Computed values

crystal  system  functional  remark  Gibbs energy of the second transition state relative to the separated reactants (H-O forms, Si-H breaks, O-O breaks and 2 H transfers, 25 °C) [kJ/mol]
the aqueous oxidation of the Si-H bond of Si(SiH3)(SnH3)(OH)-H (a cluster model of SiGeSn) by HO2⁻  3 further explicit waters, etchant at 1 mol/L, multistep oxidation  ωB97M-V/SMD//B3LYP-D4  this method missed its lab check; probably too high, as this functional overestimates saddles with a long O-O bond  62.6